[DFT (r2SCAN)] ordered GeS0.4Se0.2Te0.4(010) surface (Cm), slab thickness = 4.0 Å: electron affinity = 4.13 eV
[DFT (r2SCAN)] SrGe2I6, isolated sheet: electron affinity = 3.57 eV
[vdW-DF-C09] Sn2HfF8, neutral F vacancy (site 3 of 3) in a sheet, 33-atom cell (remark: doubtful): electron affinity = 3.33 eV
[hybrid DFT (HSE06)] ordered Mg0.5Zn0.5S(110) surface (I-42d), slab thickness = 9.8 Å: electron affinity = 2.95 eV
[rVV10] CrTe2I (C2/m), isolated sheet, 2 ML: electron affinity = 4.59 eV
[DFT (PBEsol)] HgCd2S2Se(010) surface (Imm2), slab thickness = 4.2 Å: electron affinity = 3.98 eV
[HISS+SOC] Ag3LiCl4(100) surface (I-42m), slab thickness = 5.8 Å: electron affinity = 3.93 eV
[DFT (r2SCAN)] AlAgO2, film with its surfaces parallel to the (100) planes, about 11 Å thick, with copper in place of the outermost silver: electron affinity = 4.04 eV
[HSEsol] HfSHBr, sheet (remark: doubtful): electron affinity = 4.03 eV
[MGGAC] Ga2PBi(110) surface (I-42d), slab thickness = 8.3 Å: electron affinity = 3.85 eV
[DFT (PBEsol)] BiCuSF2(110) surface (Cmcm), slab thickness = 3.7 Å: electron affinity = 3.58 eV
[r²SCAN+D3(BJ)-ATM] ordered GaSe0.5S0.5, neutral selenium-on-gallium antisite defect (Se_Ga) (next to 1 Ga, 1 S and 2 Se) in a sheet, 32-atom simulation cell (remark: doubtful): electron affinity = 5.08 eV
[HISS] Zn2MgS3(100) surface (Cmc21), slab thickness = 11.6 Å: electron affinity = 3.04 eV
[hybrid DFT (HSE06)] PdSrTe(11-20) surface (P-6m2), slab thickness = 4.6 Å: electron affinity = 2.54 eV
[DFT (r2SCAN)] ordered AgTe0.5S0.5(110) surface (Cmc21), slab thickness = 12.2 Å: electron affinity = 4.24 eV
[DFT (PBEsol)] MgHg2S3 (Cmc21), (100) surface, 12.3 Å film: electron affinity = 4.61 eV
[MVS] HgCaBr2(11-20) surface (R-3m), slab thickness = 6.2 Å: electron affinity = 1.82 eV
[HISS+SOC] orthorhombic MnCsO4(001) surface, slab thickness = 11.9 Å: electron affinity = 4.80 eV
[rVV10] MgB2F8 (C2/m), sheet, 2 layers: electron affinity = 2.77 eV
[r²SCAN+D3(BJ)] PdK2S2(100) surface (Immm), slab thickness = 10.8 Å: electron affinity = 2.54 eV
[BLYP] ordered Cd0.5Hg0.5Te(110) surface (I-42d), slab thickness = 9.2 Å: electron affinity = 3.71 eV
[HISS] FeLaBaO4(100) surface (I4mm), slab thickness = 7.5 Å (remark: doubtful: this k-mesh is coarse for a metal): electron affinity = 1.69 eV
[DFT (PBEsol)] YSiTe3, sheet: electron affinity = 4.75 eV
[TM] Ga3SeS2 (Cm), isolated sheet, 1 monolayer (remark: doubtful): electron affinity = 3.50 eV
[vdW-DF] Sr2ScBiO6 (R-3), (11-20) surface, 5.8 Å film: electron affinity = 3.58 eV
[DFT (PBEsol)] FeAsO4 (Pmn21), (100) surface, 11.6 Å film (remark: not the ground state): electron affinity = 6.72 eV
[HSE12] InAuTe2, neutral tellurium-on-indium antisite defect (Te_In) in a sheet, 32-atom simulation cell: electron affinity = 4.14 eV
[HSEsol+SOC] Y4N2STe2(110) surface (C2/m), slab thickness = 11.1 Å: electron affinity = 3.02 eV
[r²SCAN+D3(BJ)] WMoS2Te2 (P2/m), sheet, 3 layers (remark: doubtful): electron affinity = 3.40 eV
[HISS] ordered Mg0.25Cd0.5Hg0.25Te(11-20) surface (R3m), slab thickness = 4.6 Å: electron affinity = 3.15 eV
[DFT (r2SCAN)] ordered ZnS0.4Se0.2Te0.4(11-20) surface (R3m), slab thickness = 6.0 Å: electron affinity = 3.29 eV
[DFT (LDA)] SiTe2, isolated sheet: electron affinity = 3.78 eV